r2SCAN ΔSCF gives Ga on Al's site next to a vacancy of N in wurtzite AlN (space group P63mc) (charge -1, atom: Al with 3 N at 1.90 to 1.96 Å, 1.8 Å from the defect) (remark: such values missed their lab check, which had only other elements) a ΔEB(Al 2p) relative to the perfect crystal of -0.95 eV, an initial-state Al 2p binding-energy shift with respect to the pristine crystal of -0.28 eV and a ΔEB(Al 2p) due to final-state effects (vs. the pristine host) of -0.67 eV.

r2SCAN ΔSCF predicts that Zn on Al's site next to a vacancy of O in α-Al2O3 (space group R-3c) (charge -1, atom: Al with 5 O at 1.80 to 2.00 Å, 2.0 Å from the defect) (remark: such values missed their lab check, which had only other elements) has a ΔEB(Al 2p) relative to the perfect crystal of -0.64 eV, an initial-state Al 2p binding-energy shift with respect to the pristine crystal of -0.37 eV and a ΔEB(Al 2p) due to final-state effects (vs. the pristine host) of -0.27 eV.